First-principles data

Within LDA on r2SCAN+rVV10 geometries, Fe in place of Ti paired with a vacancy of O at the 180° domain wall on (100) in tetragonal BaTiO3 (with a and b clamped to SrTiO3, charge +1, defect at (0.5, 0.5, 0.5) and (0.5, 0.5, 0) of the non-polar parent's cell, one defect per 65 Å² of wall, wall moving held flat) (remark: not checked against measurements; one structure has almost no gap; the spin state differs between the structures; the defect partly reverses its neighbours; uncorrected for its images' field, which can attract the wall; may not be converged with the cell's length) is found to have a barrier for the wall to step through the defect (easier direction) of 0.151 eV.
Within PBEsol on r2SCAN+rVV10 geometries, Zr_Al at the 180° (21-30) domain wall in wurtzite AlN (stepped IDB* (a kink each 2½ cells), propagating through movement of those kinks, net defect charge +1, one defect in each 123 Å² of wall) (remark: not checked against measurements; uncorrected for its images' field, which can attract the wall) is found to have a barrier for the wall to step through the defect (easier direction) of 0.932 eV, a barrier for the wall to step through the defect (harder direction) of 0.940 eV, a highest overall climb for the wall to pass the defect (easier direction) of 1.485 eV and a highest overall climb for the wall to pass the defect (harder direction) of 1.486 eV.
Nb substituting for Hf at the 180° domain wall on (100) in ferroelectric orthorhombic (Pca2_1) HfO2 (reversed-tetragonal wall with registered polar layers, Q = +1, defect located at (0, 0, 0) in the non-polar parent's cell, one defect per 51 Å² of domain wall, DW motion with oxygen crossing the cation layer) was studied in r2SCAN+rVV10 (remark: not checked against measurements; uncorrected for its images' field, which can attract the wall), where its barrier for the wall to step through the defect (easier direction) equals 0.137 eV, its barrier for the wall to step through the defect (harder direction) equals 0.197 eV, its highest overall climb for the wall to pass the defect (easier direction) equals 0.190 eV and its highest overall climb for the wall to pass the defect (harder direction) equals 0.197 eV.